When Sr2NBr [R-3m] is calculated with r²SCAN, the magnetic moment is 0.00 μB/atom.